DFT results

Fe6Cu3PdIr2 (P4/mmm) by BLYP → computed band gap 0.00 eV
Ge2Sn4Se5Te (P3m1) by HSE06 → computed band gap 0.51 eV